DFT results

formula; symmetry; system; theory; remark; result
indium zinc oxide (amorphous, 1 In per 3 Zn); -; "Zn atom (neighbours O at 1.95, 1.99, 2.03 and 2.05 Å; nearest metal Zn at 2.94 Å; 2.12 Å from the defect) at an O vacancy (charge +2; the missing O was bonded to 1 In and 4 Zn; nearest metals Zn at 2.0 Å, Zn at 2.1 Å, Zn at 2.3 Å, In at 2.4 Å and Zn at 3.0 Å)"; r²SCAN ΔSCF; "not checked against measurements; a learned potential made the glass; includes a lasting rearrangement of the glass; without the cell's charged background, about 0.2 eV higher per unit of positive charge"; Zn 2p chemical shift in binding energy, referenced to the average of all Zn sites in the defect-free film 0.36 eV
dinickel silicide; Pnma; sulfur at an interstitial site, alternative low-energy site, S coordinated by 4 Ni and 2 Si, host Si displaced off lattice sites, 1.04 Å from the nearest ideal Si site; r2SCAN; -; "S LVM energy (lowest of 3 modes, fixed host) 40 meV; S LVM energy (middle of 3 modes, fixed host) 50 meV; highest vibrational mode energy ħω of S (host atoms fixed) 57 meV"
CoCp2 adsorbed on bare wurtzite ZnO(10-10); -; not dissociated, surface concentration 0.75E14 cm-2; r²SCAN+rVV10; "not checked against measurements; the gap nearly closes, so it's sensitive to the cell and method"; energy of adsorption, negative when adsorption is favorable -1.30 eV
Si-H bond cleavage in SiH(SiH3)2-H (Si cluster model) by aqueous HF; -; extra explicit waters: 6, etchant: 1 M, mechanism: associative; PBE0-D3(BJ)/SMD//B3LYP-D4; "this method missed its lab check; the change with temperature is unreliable"; log10 of the Eyring rate constant per bond (s⁻¹) at 80 °C and 1 M etchant -0.4
4H-carborundum; P6_3mc; molybdenum at an interstitial site, 4H polytype, charge +3, spin 3/2, about C3v symmetry, nucleus: C with 4 Si at 1.88 to 2.06 Å and 1 Mo at 2.11 Å, 2.11 Å from the atom with the most spin, mean of 3 alike; HSE06; the ground state is unsure; "¹³C hyperfine tensor eigenvalue with the smallest absolute value 3.57 MHz; principal ¹³C hyperfine coupling constant of intermediate magnitude -4.35 MHz; ¹³C hyperfine tensor eigenvalue with the largest absolute value 6.38 MHz; part of the ¹³C hyperfine constant a_iso due to core-electron spin polarization -7.71 MHz"
SiH2I2* dissociation into SiHI2* and H* on Si-terminated CoSi2(111) with 6.3 preadsorbed I atoms per nm²; -; A = 1.12 nm²; rev-vdW-DF2; "not checked against measurements; the layer rearranges into a lower form than its reference; the layer has a lower arrangement that the search missed"; reaction energy relative to isolated adsorbed species, without coadsorbate interactions -0.05 eV
ordered Hf0.5Zr0.5O2; Pc; tungsten atom occupying a hafnium lattice site complexed with an oxygen vacancy, polar orthorhombic phase, Hf and Zr in alternate (001) planes, charge +3, spin 1/2, on the O site with 2 Hf and 2 Zr at a mean 2.19 Å, about C1 symmetry, nucleus: O with 1 W at 1.81 Å, 1 Hf at 2.38 Å and 1 Zr at 2.40 Å, 1.81 Å from the atom with the most spin; PBEsol on HSE06 geometries; -; "isotropic ¹⁷O hyperfine constant A_iso 1.65 MHz; A_dip(¹⁷O) (A∥ = A_iso + 2A_dip) -1.71 MHz; net unpaired spin inside the atomic Voronoi polyhedron -0.001 electrons"
bixbyite diindium trioxide; -; zinc atom occupying an indium lattice site, In site surrounded by 6 O atoms averaging 2.19 Å away, m_tot(q = +1) = 2 μB, m_tot(q = 0) = 1 μB; DD-r²SCAN; the same atoms are lower as another defect; "ΔQ (+1/0) 3.32 amu^½ Å; largest atom displacement on changing charge state, +1/0 0.27 angstrom"
Gd,Ti-codoped polar orthorhombic (Pca2_1) Hf0.5Zr0.5O2 with Gd on 6.25% and Ti on 3.12% of the cation sites and compensating vacancies on 1.56% of the O sites; -; zero stress, single Zr15Hf14Gd2TiO63 SQS, single domain, axis 1 ∥ long axis, axis 3 ∥ P (fluorite reference); HSE06; "not checked against measurements; uncertain, as one strain is very soft; functionals disagree widely"; d33 piezoelectric coefficient -3.3 pm/V
amorphous Ga-Zn oxide (Ga:Zn = 2:1); -; H on metal at interstitial H (charge -1); r2SCAN; "such values missed their lab check, which had only other elements; a learned potential made the glass; some sites include a lasting rearrangement of the glass; most sites probably have a lower form"; "⟨abs(C_Q)⟩ of ²H over 13 sites bonded to 1 Ga and 1 Zn 0.067 MHz; ⟨abs(C_Q)⟩ of ²H over 3 sites bonded to 2 Zn 0.065 MHz"
interstitial H near the interface of amorphous HfO2 on monolayer WSe2; -; 0.3 Å into the monolayer WSe2 from interface 1, bonded to 1 O at charge +1, bonded to 1 Hf at charge -1; TASK; "one site in one model; shallow levels aren't counted"; stable charge state across the band gap of monolayer WSe2 1 e
polar orthorhombic (Pca21) HfO2 with Si on 3.12% of the cation sites and Ce on 3.12% of the cation sites; -; stress-free, one quasi-random Hf30SiCeO64 cell; HSE06; "not checked against measurements; uncertain, as one strain is very soft"; "bulk modulus (Voigt–Reuss–Hill average) 170 GPa; GH 92 GPa"